HSE06-D3(BJ)//r2SCAN+rVV10 gives the etch step (*Si)Ge(OH)3 + HCl(g) → *SiH + GeCl(OH)3(g) (HCl breaking the last Ge-Si back bond) on Si(111):H (1 H per top Si) (supercell cross-section 1.15 nm²) (remark: not checked against measurements) an initial-state adsorption energy E_ad (negative for binding) of -0.44 eV, a ΔE_rxn with reactants and products at infinite separation of 0.05 eV, an E(adsorbed products) − E(separated reactants) of -0.32 eV and a desorption energy E_des of the volatile product of 0.36 eV.